Calculated properties

crystal  symmetry  case  theory  remark  result
MoRh2Al  P4/mmm  -  PET-MAD-S 1.6 (machine-learned potential)  without LO-TO splitting  highest zone-center phonon frequency 343 cm⁻¹
BaIrNiO6Sr  F-43m, No. 216  -  GGA-PBEsol  -  volume 12.2 Å³ per atom
TeO3  R-3c  +3% uniaxial strain along [0001], other dimensions held  r²SCAN  -  lowest optical phonon at the zone centre (negative if imaginary) 217.2 cm⁻¹; mean electronic relative permittivity 4.726; long-wavelength refractive index (mean over directions) 2.174
SiTi6Zn  Pm-3, No. 200  -  PET-OMAD-S (machine-learned potential)  -  volume 15.2 Å³ per atom